DFT results

formula & symmetry & system & method & computed band gap [eV] \\
\hline
Ba2Pd6CuP & R-3m & (11-20) surface, 6.8 Å film & HSE & 0.00 \\
HfZr2S6 & P-31m & - & HLE17 & 1.38 \\
ordered Zr$_{0.75}$Ti$_{0.25}$N(100) slab & I4/mmm, tetragonal & 9.0 Å film & r²SCAN & 0.00 \\
AsCaLi & - & film with its surfaces parallel to the (001) planes, about 8 Å thick, with Sr for the outermost Ca & HSE & 0.81 \\
InPtZr(110) slab & F-43m, cubic & 6.7 Å film & HSE & 0.00 \\
ordered Al$_{0.25}$In$_{0.75}$As & P-43m, cubic & - & GW (G0W0 from PBE) & 0.76 \\
Bi$_{3}$S$_{2}$Sb$_{3}$Se$_{4}$Te$_{3}$ & P1, triclinic & - & r²SCAN-L & 0.88 \\
LaHfAs2 & R-3m & (11-20) surface, 10.0 Å film & sX-LDA & 0.00 \\
Cs$_{3}$FH$_{2}$ & I4/mmm, tetragonal & - & LDA & 2.29 \\
AlCaZn$_{3}$(100) slab & I4mm, tetragonal & 8.3 Å film & HSEsol & 0.00 \\
AlO$_{6}$Ta$_{2}$(100) slab & P4$_{2}$/mnm, tetragonal & 4.6 Å film & HSE & 0.00 \\
Zr4CN3 & P-3m1 & (11-20) surface, 4.8 Å film & HISS & 0.00 \\